Computed values

tetragonal TiTaNiAu [#99] | PET-OMat-S (machine-learned potential) | bulk modulus K: 169 GPa
V2PdAg [C2/m] | r²SCAN | bulk modulus K: 185 GPa
monoclinic MgAs2P2 [#14] | PET-OMat-S (machine-learned potential) | bulk modulus K: 48 GPa
rhombohedral Sc2AsPO6 [#160] | SevenNet-0 (machine-learned potential) | bulk modulus K: 67 GPa